DFT-HSE06 run on rhombohedral InBiO2 (R-3m), (10-10)-oriented surface, slab thickness = 8.7 Å finished: theoretical Eg = 0.00 eV